First-principles data

With PBE, we obtain for ZnY₂Se₄ spinel a density ρ of 4.845 g/cm³, a ⟨d_NN⟩ of 2.626 Å, an a-axis lattice constant of 11.53 Å and a mean distance between the yttrium site and the 6 closest atoms of 2.863 Å. Calculations on W4SeS7 (Cm) (-1% biaxial strain in the (100) plane) with PET-OMat-S+D3(BJ) (machine-learned potential) yield an average volume per atom of 18 Å³/atom. Calculations on a freestanding sheet of NbMoSe₄ (+1.6% in-plane biaxial strain) with PBEsol yield a density of states N(E) averaged over approximately E_F ± 0.2 eV of 0.595 states/eV per atom, a total energy per atom referenced to zero strain of 5.350 meV/atom and an average in-plane stress (tensile positive) of 1.814 N/m. With MACE-MPA-0 (machine-learned potential), we obtain for ZrO2 (P42/nmc) an energy difference ΔE with respect to the fluorite structure of -32.78 meV/atom.